Calculations on the (10-10) surface of CaIn2P2 [P63/mmc] (ending in In (out of InP) over P (out of InP) and Ca) with r²SCAN yield a tensile surface stress averaged over directions of 0.3 N/m.
Calculations on Sr2FeReO6 [I4/m] with r²SCAN yield a states at Fermi level with spin-orbit coupling of 0.27 per eV per atom.
With HSE, we obtain for the V_O–V_Si complex in α-quartz SiO2 (remark: a lower state of v_O–v_Si(+2) may be missing; v_O–v_Si(+2) may not be converged) a net spin moment (charge +2) of 0 μB.
Calculations on the (112) C10H20CaN2O8S2 surface [P-1] (O-terminated, with H beneath) with r2SCAN+rVV10 yield an outer atoms move out from slab middle (O) of 0.19 Å.
With r²SCAN, we obtain for a random alloy of Cu0.875Ag0.125GaSe2 [I-42d] a mean nearest neighbour distances (Cu–Se) of 2.41 Å and a mean nearest neighbour distances (Ag–Se) of 2.59 Å.
Calculations on the (101) MnCo4Al5 surface [P4/mmm] (CoAl-terminated, with CoAl and MnAl beneath) with r²SCAN yield an outer atoms move out from slab middle (Al) of 0.06 Å and an outer atoms move out from slab middle (Co) of 0.02 Å.
Calculations on the point defect V_Te[0] in Chevrel-phase Mo3Te4 (6c site (0, 0, 0.21), under Te-rich conditions) with r²SCAN yield a unrelaxed formation energy of 2.43 eV and a change of net moment of 0.0 μB.
Calculations on the point defect C_O in Te4O9 [R-3] (Wyckoff position 18f (0.03, 0.77, 0.55)) with r2SCAN+rVV10 with HSE06 band edges (remark: further charges may be stable) yield an emission width at 300 K (hole capture at charge +3) of 0.66 eV.